Q: What does DD-PBE0 on HSE06 geometries give for C on B's site next to Mg on B's site in h-BN (P63/mmc) (at the measured lattice, charge +1, spin 1/2, about C1 symmetry, nucleus: B with 3 N at 1.43 to 1.46 Å, 1.43 Å from the atom with the most spin)?
A: The isotropic ¹¹B hyperfine coupling constant is -9.02 MHz, the b(¹¹B) (A∥ = a + 2b) is 5.31 MHz, the ¹¹B nuclear quadrupole coupling eQV_zz/h is 3.64 MHz and the spin-up minus spin-down electron count in the atom's Voronoi cell is 0.009 electrons.